With r²SCAN, we obtain for an added Pt atom in a-MoN (relaxation started from the biggest holes in the network, averaged over sites) (remark: this method missed its lab check; a learned potential made the glass; an estimate, as the glass settled further at some sites; other atoms move most in some hops; single hops understate the barrier to diffusion) a solution energy at the easiest hop's saddle (against bulk Pt) of 2.19 eV. Calculations on an extra Ta atom in amorphous W50Si20N30 (relaxed from the largest voids, mean over sites) with r²SCAN (remark: this method missed its lab check; a learned potential made the glass; other atoms move most in some hops; an estimate, as the glass settled further at some sites; a lower path may be missing; some hops don't start from their lowest state; single hops understate the barrier to diffusion) yield a solution energy at the easiest hop's saddle (against bulk Ta) of 1.70 eV. Calculations on an added Nb atom in a-Ni₅₅W₄₅ (relaxation started from the biggest holes in the network, averaged over sites) with PBEsol on r2SCAN geometries (remark: not checked against measurements; a learned potential made the glass; other atoms move most in some hops) yield a solution energy at the easiest hop's saddle (against bulk Nb) of 2.77 eV.